crystal	space group	system	method	remark	result
(010)-oriented Zr3CoBi surface	P21/m, no. 11	film thickness 7.9 Å	HSEsol	-	density of states N(E) averaged over approximately EF ± 0.2 eV 0.579 states/eV per atom
(110)-oriented Ta3NbC surface	C2/m, no. 12	film thickness 6.3 Å	HSE06 hybrid DFT	-	density of states N(E) averaged over approximately EF ± 0.2 eV 0.557 states/eV per atom
PtAg3	C2/m	(010) surface, 8.5 Å film	DFT-LDA	doubtful	density of states N(E) averaged over approximately EF ± 0.2 eV 0.300 states/eV per atom
(11-20)-oriented RuRhCoAl surface	P3m1, no. 156	film thickness 5.4 Å	r2SCAN meta-GGA	-	density of states N(E) averaged over approximately EF ± 0.2 eV 0.671 states/eV per atom; spin polarization P close to the Fermi level -19.36 %; maximum local spin moment 2.231 Bohr magnetons
NiAg2Cu4	R3m	-	HSE06 hybrid DFT	-	density of states N(E) averaged over approximately EF ± 0.2 eV 0.305 states/eV per atom
La2AsTe	R-3m, no. 166	-	r2SCAN meta-GGA	-	density of states N(E) averaged over approximately EF ± 0.2 eV 0.441 states/eV per atom; average vF 5.387 10⁵ m/s
(010)-oriented VMoAs4 surface	Cm, no. 8	film thickness 8.2 Å	BEEF-vdW	-	density of states N(E) averaged over approximately EF ± 0.2 eV 0.436 states/eV per atom
HfCu2	P6/mmm, no. 191	-	HSE06 hybrid DFT	-	density of states N(E) averaged over approximately EF ± 0.2 eV 0.335 states/eV per atom; average vF 5.693 10⁵ m/s
MgScZr2	Pmm2	-	HISS	-	density of states N(E) averaged over approximately EF ± 0.2 eV 0.545 states/eV per atom; average vF 3.427 10⁵ m/s
(100)-oriented Fe2CoPt surface	I-4m2, no. 119	film thickness 3.6 Å	BEEF-vdW	-	density of states N(E) averaged over approximately EF ± 0.2 eV 0.971 states/eV per atom; spin polarization P close to the Fermi level -61.11 %; maximum local spin moment 2.944 Bohr magnetons
Zr4RuAlC2	P-6m2, no. 187	-	r²SCAN+SOC	-	density of states N(E) averaged over approximately EF ± 0.2 eV 0.594 states/eV per atom
Ca3MnGa3Ge2	P-62m	(10-10) surface, 18.1 Å film	HSE06 hybrid DFT	-	density of states N(E) averaged over approximately EF ± 0.2 eV 0.276 states/eV per atom; spin polarization P close to the Fermi level -26.09 %; maximum local spin moment 4.360 Bohr magnetons
SrCu	-	(11-20) film, about 8 Å thick, with Ag for the outermost Cu	DFT (PBEsol)	-	density of states N(E) averaged over approximately EF ± 0.2 eV 0.594 states/eV per atom
WReS4	Pmmn, no. 59	isolated sheet, 2-layer-thick film	vdW-DF-cx	-	density of states N(E) averaged over approximately EF ± 0.2 eV 0.477 states/eV per atom
(110)-oriented MnFe2Ni3 surface	Amm2, no. 38	film thickness 3.7 Å	r2SCAN meta-GGA	-	density of states N(E) averaged over approximately EF ± 0.2 eV 0.606 states/eV per atom; spin polarization P close to the Fermi level -61.78 %; maximum local spin moment 4.045 Bohr magnetons
HfZrCSb	P-3m1, no. 164	-	BEEF-vdW	-	density of states N(E) averaged over approximately EF ± 0.2 eV 0.492 states/eV per atom